Sc<sub>2</sub>MgO<sub>4</sub> in Fd-3m; HSE06; calculated direct gap E<sub>g</sub>^dir: 5.75 eV; ρ: 3.54 g/cm³; decomposition energy (negative if stable): 38 meV atom⁻¹
hexagonal Pd2Ge in P-62m, (11-21) surface; the study of adsorption in HSE06 (starting from r²SCAN's structures) (remark: on one of two sides that nearly tie); energy of sulfur adsorption with the Heyd–Scuseria–Ernzerhof (HSE06) functional: -0.798 eV; difference in adsorption energies (H minus S) at the HSE06 level: 0.27 eV
(101) monoclinic BiKP2S6 surface in No. 4; r2SCAN; γ<sub>surf</sub>: 0.17 J/m^2
AlZn<sub>2</sub>AgSe<sub>4</sub> in I-42m; r2SCAN; ρ: 5.10 g/cm³; decomposition energy (negative if stable): 10 meV atom⁻¹; E<sub>coh</sub>: 3.22 eV per atom
Mg3FeAl9Si5 in P-62m; r2SCAN; magnetization M: 0.00 μB/atom
Zn<sub>9</sub>Ni<sub>3</sub>Sm(11-1) in C2/m, ISPIN = 1; r2SCAN; γ<sub>surf</sub>: 1.39 J/m^2
Be<sub>32</sub>TeSe<sub>31</sub> in P-43m; r2SCAN; magnetization M: 0.00 μB/atom
CsBrF in I4/mmm; HSE06+D3; calculated band gap: 4.04 eV
AlCdAgTe<sub>3</sub> in P-4; G₀W₀@r²SCAN (with r²SCAN's spin-orbit coupling added); smallest direct bandgap in single-shot GW (G₀W₀) with spin–orbit effects: 1.76 eV; calculated E<sub>g</sub>,dir − E<sub>g</sub> (G0W0+SOC): 0.00 eV
CrMo<sub>2</sub> in Cmcm; r2SCAN (remark: 56% if the elements aren't told apart); Wulff area ratio A<sub>hkl</sub>/A<sub>total</sub> for the dominant form: 35 %
AuTcZr<sub>2</sub> in Fm-3m; r2SCAN; formation energy: -0.43 eV per atom
Ga<sub>3</sub>ZrY in Cmcm; r2SCAN; formation energy: -0.73 eV per atom
HfCu<sub>2</sub>Se<sub>3</sub> in Cc; r2SCAN; cell volume per atom: 22.9 Å³/atom
anti-rutile Ti<sub>2</sub>N; r2SCAN; contribution of {001} to the surface area of the equilibrium crystal shape (ECS): 0.6 %
Sn<sub>8</sub>Be<sub>7</sub>LiAs<sub>16</sub> in I-4; r²SCANh; ρ: 5.14 g/cm³; decomposition energy (negative if stable): 32 meV atom⁻¹
SiTeS in P21/c, (100) surface; the study of adsorption in HSE06 (starting from r²SCAN+rVV10's structures); E<sub>ads</sub> of CO (HSE06): 0.01 eV